{"formula": "gas-phase ligand-exchange reaction RhCl(PF3)2 + SiH2I2 → RhI(PF3)2 + SiH2ClI", "xc": "ωB97X-D3(BJ)", "R_Rh–Cl (reacting bond in reactant 1) [Å]": 2.26, "first-reactant Mayer bond order for the Rh–Cl bond that undergoes reaction": 0.86, "Rh partial charge in the first reactant (Hirshfeld scheme) [e]": 0.13, "separation between the Si and I atoms of the second reactant's reacting bond [Å]": 2.41, "MBO of the reacting Si–I bond in reactant 2": 1.18, "q(Si) (Hirshfeld, second reactant) [e]": 0.24}
{"formula": "gas-phase ligand exchange Rh(C2H4)2(acac) + SiH2Cl2 → Rh(C2H4)2Cl + SiH2ClOC(CH3)(CHC(CH3)(O))", "case": "acac: acetylacetonate", "xc": "ωB97X-D3(BJ)", "r_Rh–Cl (new bond in product 1) [Å]": 2.27, "MBO of the newly formed Rh–Cl bond in product 1": 0.83, "Hirshfeld charge of Rh in the first product [e]": 0.38, "Si-O bond length in the second product (bond formed by the reaction) [Å]": 1.72, "Mayer bond order between the newly bonded Si and O atoms in the second product": 1.38, "Hirshfeld charge of the silicon atom in the second product [e]": 0.35}